| compound | space group | system | theory | remark | result |
|---|---|---|---|---|---|
| zinc-blende ZnS | F-43m | Ag on Zn's site, in its lowest form at each charge | DD-r2SCAN | not checked against measurements | triply degenerate eigenvalue of the elastic dipole tensor (q = -1, EF = Ev, > 0 for dilatation of the crystal) 3.5 eV |
| rock-salt TaC | Fm-3m | Li on Ta's site | RPBE | not checked against measurements | isotropic elastic dipole (positive for lattice expansion) -3.5 eV |
| zinc-blende indium monophosphide | - | bismuth substituting for indium, ground-state structure at each charge state q | hybrid DFT (HSE06) | - | elastic dipole P at charge 0, with Pij = P δij (positive for expansion of the host) 6.5 eV |
| bcc elemental iron | Im-3m, no. 229 | rhodium substitutional | DFT-PBEsol | the same calculation in RPBE missed its lab check | isotropic elastic dipole (positive for lattice expansion) 7.6 eV |
| fcc nickel | - | helium interstitial defect, in the lowest-energy configuration along its migration path | DFT-PBEsol | the same calculation in RPBE missed its lab check | isotropic elastic dipole (positive for lattice expansion) 10.3 eV |
| zinc-blende gallium(III) antimonide | - | copper substituting for gallium, ground-state structure at each charge state q | DFT (r2SCAN) | not checked against measurements | triply degenerate eigenvalue of the elastic dipole tensor (q = -2, EF = Ev, > 0 for dilatation of the crystal) -2.8 eV |
| zinc-blende boron nitride | - | helium interstitial defect, in the lowest-energy configuration along its migration path | hybrid DFT (HSE06) | not checked against measurements | elastic dipole P at charge 0, with Pij = P δij (positive for expansion of the host) 9.9 eV |